First-principles data

When CdHg2ZnS4 (I-42m) is calculated with optB88-vdW, the formation energy is -0.73 eV/atom.
When K3In2I5 (C2/m, #12) is calculated with HSE06, the formation energy is -1.24 eV/atom.
When Cs2TlGaCl6 (Fm-3m, #225) is calculated with rVV10, the formation energy is -1.65 eV/atom.
We ran r²SCAN on NbIrNiZn (I-4m2) and found that its formation energy is -0.42 eV/atom.
We ran r²SCAN on ZnLi3 (Pm-3m) and found that its formation energy is -0.06 eV/atom.
We ran optB86b-vdW on Mg2CoZn3 (R-3m, #166) and found that its formation energy is -0.16 eV/atom.
We ran r²SCAN on Hf5W (P4/mmm, #123) and found that its formation energy is 0.14 eV/atom.
When In2AlNP2 (P3m1) is calculated with rSCAN, the formation energy is -0.39 eV/atom.
When Pb2OFBr (Cmme, #67) is calculated with r²SCAN, the formation energy is -1.73 eV/atom.
We ran SCAN on GaAlAsN (P3m1) (remark: doubtful: it includes the strain energy of another functional's geometry) and found that its formation energy is -0.36 eV/atom.
When ScInF6 (Fm-3m, #225) is calculated with r²SCAN, the formation energy is -3.53 eV/atom.
We ran revTPSS on CsAu2RhCl6 (R-3, #148) (remark: doubtful: it includes the strain energy of another functional's geometry) and found that its formation energy is -0.57 eV/atom.
We ran PBEsol on Ba2CaSeO6 (Fm-3m, #225) and found that its formation energy is -2.32 eV/atom.
We ran PBEsol on Nb5RuCN5 (P3m1, #156) and found that its formation energy is -0.78 eV/atom.
When W2RuNi (Pmm2, #25) is calculated with revTPSS (remark: doubtful: it includes the strain energy of another functional's geometry), the formation energy is 0.07 eV/atom.
When In2GaAlN4 (P3m1) is calculated with PBEsol, the formation energy is -0.42 eV/atom.